Computed values

r2SCAN run on Ba8Sr2Au in C2/m finished: nearest neighbours (Ba–Au) = 3.25 Å, nearest neighbours (Ba–Ba) = 4.36 Å, nearest neighbours (Sr–Sr) = 4.41 Å, nearest neighbours (Ba–Sr) = 4.44 Å
r2SCAN run on CoNiCu in P3m1 finished: nearest neighbours (Co–Ni) = 2.46 Å, nearest neighbours (Cu–Cu) = 2.48 Å
r2SCAN run on Sc2MnGeSi in C2/m finished: nearest neighbours (Mn–Si) = 2.38 Å, nearest neighbours (Ge–Ge) = 2.54 Å, nearest neighbours (Sc–Si) = 2.77 Å, nearest neighbours (Sc–Ge) = 2.78 Å
r2SCAN+rVV10 run on AsCsGeTe₃ in P2₁/m finished: nearest neighbours (Ge–Te) = 2.69 Å, nearest neighbours (As–Te) = 2.74 Å, nearest neighbours (Cs–Ge) = 3.78 Å